Computed values

LaAl12 (I4/mmm, no. 139), (411) surface by r2SCAN meta-GGA -> surface energy per unit area 0.99 J/m^2
TiMoC2 (P63/mmc, no. 194), (10-10) surface by r2SCAN meta-GGA -> surface energy per unit area 2.86 J/m^2
Dy3U2Ru4 (I4/mmm), (001) surface, slab: large by RPBE -> ΔE_H (RPBE) -0.50 eV, RPBE Ead(CO) -1.496 eV, E_ads(H) − E_ads(CO) (RPBE) 1.00 eV
Mg2IrSi (P63/mmc, no. 194) by DFT-LDA -> elastic shear modulus 77 GPa, Young's modulus (Y) 191 GPa
KCrUO6(NO3) (P21/c, no. 14) by r2SCAN meta-GGA (remark: the magnetic order is undecided) -> magnetization M 0.00 μB per atom
Cd3SiO5 (P4/nmm, no. 129), (101) surface by r²SCAN+rVV10 -> surface energy per unit area 1.15 J/m^2
KLi3Al4Se6 (C2/m) by the study of doping limits (r²SCAN+rVV10, against HSE06's band edges) -> E_CBM − E_pin for n-type doping 0.80 eV, EF − EV at the p-type doping limit 0.44 eV
B6P (R-3m) by HSE06 hybrid DFT -> calculated minimum direct energy gap 3.47 eV
Y2Ir2Al (Immm) by DFT (PBEsol) -> magnetization M 0.00 μB per atom
Sc3Pd4In (Im-3m, no. 229), (321) surface by r2SCAN meta-GGA -> surface energy per unit area 1.26 J/m^2
K3SbO4 (P2/c) by r2SCAN meta-GGA -> calculated band-gap energy 2.68 eV
PbZrS3 (Pnma), neutral S vacancy by r2SCAN meta-GGA -> total magnetic moment change ΔM upon vacancy formation 0.00 μB
Sc4PdZn3 (P4/mmm, no. 123), (104) surface by r2SCAN meta-GGA (remark: on (104), with the saddle 0.52 eV below the gas) -> r2SCAN H2S(g) dissociative chemisorption barrier 0.00 eV
Sm3TmO6 (R-3, no. 148) by the study of doping limits (r²SCAN+rVV10, against HSE06's band edges) -> E_CBM − E_pin for n-type doping 0.14 eV, EF − EV at the p-type doping limit 0.47 eV
fcc Sr, NM calculation by r2SCAN meta-GGA -> density 2.56 g cm⁻³, E_coh 1.79 eV atom⁻¹, density of states at the Fermi energy 1.539 per eV per atom [observed: Sr (fcc, Fm-3m): cohesive energy 1.7 eV per atom; Sr (α, fcc, Fm-3m): density 2600 kg/m³ (293 K)]
Mg4TiN4 (P-1) by HSE06 hybrid DFT -> calculated minimum direct energy gap 2.93 eV, density 3.14 g cm⁻³, E_compound − E_competing phases 32 meV/atom
Na2ZnGe2S6 (Cc) by HSE06 hybrid DFT -> calculated minimum direct energy gap 3.49 eV [observed: band gap 3.25 eV]
Ni2MnTe3 (P63/mmc, no. 194) by rev-vdW-DF2 -> formation energy per atom -0.13 eV atom⁻¹
TeSeO4 (Ima2, no. 46), substitutional Mn on the Se site (MnSe) by r²SCAN, against HSE06's band edges -> donor ionization energy 2.70 eV, acceptor ionization energy 1.79 eV
FeIr3 (Pm-3m, no. 221), (211) surface by r2SCAN meta-GGA -> surface energy per unit area 2.71 J/m^2
Hf3ZrN3 (I-43m) by r2SCAN meta-GGA -> V/N 13.4 Å^3/atom
In2MoO6 (P42/mnm) by r²SCAN+rVV10 -> V/N 12.2 Å^3/atom
BeCdSn2P4 (I-4, no. 82) by r²SCAN+rVV10 -> elastic shear modulus 41 GPa, Young's modulus (Y) 104 GPa
Cu2CdSiSe2S2 (C2, no. 5) by r²SCAN+rVV10 -> formation energy per atom -0.55 eV atom⁻¹